Formula  Space group  System  Theory  Remark  Result  experiment
cubic intermetallic Zr<sub>3</sub>ScCo<sub>8</sub>Al<sub>4</sub>  Pm-3m  -  PBEsol  -  magnetization M 0.20 Bohr magnetons per atom  -
monoclinic intermetallic Ag<sub>6</sub>Al<sub>5</sub>  Cm  -  HSE06  -  density of states within about 0.4 eV of the Fermi energy 0.276 states/eV per atom  -
monoclinic Cd<sub>5</sub>B<sub>3</sub>O<sub>9</sub>Cl  Cm  neutral missing Cd atom (next to 2 Cl and 4 O), periodic cell with 36 atoms  rev-vdW-DF2  -  net spin magnetic moment per cell 2 μ_B; max. atomic spin moment m<sub>s</sub> 0.131 μ_B  -
Co3NiSi4  P4/mmm  Fe substituting for Co (site 3 of 3), 1 in 12  PBEsol  -  lattice constant a 3.900 angstrom; c-axis length 5.596 angstrom; average distance from the dopant site to its 8 nearest neighbors 2.407 angstrom; ΔV/V (per-atom volumes) 0.086 %  -
anti-K2NiF4-type K<sub>4</sub>OBr<sub>2</sub>  -  Se substituting for Br, 1-in-10 replacement  TASK  -  net spin magnetic moment per cell 1 μ_B; max. atomic spin moment m<sub>s</sub> 0.179 μ_B  -
InSn  Pmmn  (001) surface, 13.4 Å film  HSE06  -  calculated band gap 0.00 eV  bulk InSn (phase not stated): band gap = 0 eV (a metal, no gap)
B11 AuTi  P4/nmm  Zn substituting for Ti, 1-in-16 replacement  HSE06  -  energy of substitution 1.22 eV  -
orthorhombic intermetallic Ti<sub>3</sub>W  Cmcm  (001) facet, 4.4 Å thin film  HSE06  -  calculated band gap 0.00 eV  -
rhombohedral strontium scandium oxide Sr<sub>3</sub>Sc<sub>4</sub>O<sub>9</sub>  R3  Hg substituting for Sc (site 2 of 4), 1-in-8 replacement  EV93  -  net spin magnetic moment per cell 1.001 μ_B; max. atomic spin moment m<sub>s</sub> 0.137 μ_B  -
rhombohedral francium sodium copper phosphide FrNa<sub>2</sub>Cu<sub>3</sub>P<sub>2</sub>  R-3m  -  PET-MAD-S 1.6 (machine-learned potential)  -  ΔE<sub>f</sub> -0.39 eV per atom  -
trigonal intermetallic PtNiAgAl<sub>3</sub>  P3m1  (11-20) facet, 7.2 Å thin film  r2SCAN  doubtful  density of states within about 0.2 eV of the Fermi energy 0.424 states/eV per atom  -
cubic iron monosilicide  Pm-3m  (110) facet, 5.8 Å thin film  PBEsol  -  calculated band gap 0.00 eV  bulk FeSi (P213): band gap = 0.04 eV (approximate value, correlation-induced gap)
orthorhombic yttrium scandium oxide YSc<sub>2</sub>O<sub>4</sub>  Cmcm  neutral O interstitial, periodic cell with 42 atoms  r2SCAN  -  density of states within about 0.4 eV of the Fermi energy 0.133 states/eV per atom  -
Sr4SbBr5  C2/m  (100) surface, 9.2 Å film  HSE06  -  E<sub>surf</sub> 0.14 J/m²  -
spinel VMg<sub>2</sub>O<sub>4</sub>  -  -  PBEsol+SOC  -  density of states within about 0.4 eV of the Fermi energy 0.369 states/eV per atom; max. atomic spin moment m<sub>s</sub> 0.957 μ_B; magnitude of the largest atomic orbital magnetic moment 0.024 μ_B  -
rhombohedral Ge<sub>4</sub>Si<sub>7</sub>C  R3  neutral missing Si atom (site 5 of 5), relative to the pure elements, supercell of 24 atoms  r2SCAN+rVV10  -  energy of formation 1.86 eV  -
monoclinic titanium tungsten nickel silicide TiWNi<sub>2</sub>Si<sub>2</sub>  P2<sub>1</sub>/m  (010) facet, 9.0 Å thin film  r2SCAN  -  E<sub>surf</sub> 2.73 J/m²  -
monoclinic intermetallic CoPtNi<sub>3</sub>Al<sub>3</sub>  Pm  neutral missing Al atom (site 2 of 3), relative to the pure elements, supercell of 24 atoms  OFR2  doubtful: it includes the strain energy of another functional's geometry  energy of formation 3.09 eV  -
In3Ga3SeTe5  Cm  neutral Ga vacancy (site 3 of 3), 36-atom cell  r2SCAN+D3(BJ)  -  average nearest-neighbor outward relaxation at the defect site -0.270 angstrom; displacement d<sub>max</sub> of the most displaced host atom 0.874 angstrom  -
monoclinic intermetallic LaNb<sub>2</sub>Fe<sub>9</sub>  C2/m  Ta substituting for Nb, 1-in-6 replacement  r2SCAN  doubtful  energy of substitution -0.13 eV  -
InSb-IV  Cmcm  Ir substituting for In (site 1 of 2), 1 in 12  PBEsol  -  density of states within about 0.4 eV of the Fermi energy 0.441 states/eV per atom  -
monoclinic Hg<sub>3</sub>S<sub>2</sub>Se  Cc  -  rMS-RPBEl  doubtful: it includes the strain energy of another functional's geometry  ΔE<sub>f</sub> -0.09 eV per atom  -
α-NiMoO4  C2/m  As substituting for Ni (site 2 of 2), 1 in 4  AM05  -  net spin magnetic moment per cell 5 μ_B; max. atomic spin moment m<sub>s</sub> 1.385 μ_B  -
rutile magnesium fluoride  P4<sub>2</sub>/mnm  (101) facet, 12.8 Å thin film  r2SCAN+D4  -  VBM depth below vacuum 8.81 eV  -
Ga2Al3As5  Cm  -  PET-OMAD-S (machine-learned potential)  -  ΔE<sub>f</sub> -0.38 eV per atom  -
Mn2TiS4  Cm  (010) surface, 4.8 Å film  LDA  -  calculated band gap 0.00 eV  -
CaYAuAg  F-43m  -  PBEsol  -  density of states within about 0.2 eV of the Fermi energy 0.672 states/eV per atom; average v<sub>F</sub> 5.796 10⁵ m/s  -
tetragonal zirconium nitride Zr<sub>2</sub>N  I4<sub>1</sub>/amd  (001) facet, 4.8 Å thin film  r2SCAN  -  density of states within about 0.2 eV of the Fermi energy 0.612 states/eV per atom  -
Cs5Hg19  I4/m  Au substituting for Hg (4-fold site), 1 in 19  LDA  -  density of states within about 0.4 eV of the Fermi energy 0.367 states/eV per atom  -
scandium iodide  -  Y substituting for Sc in a sheet, 1-in-8 replacement  N12-SX  -  VBM depth below vacuum 6.79 eV  -
fergusonite LuNbO4  C2/c  -  PBEsol  -  ΔE<sub>f</sub> -3.20 eV per atom  -
Ag3In  C2/m  Cd substituting for In, 1 in 8  MS-B86bl  -  density of states within about 0.4 eV of the Fermi energy 0.301 states/eV per atom  -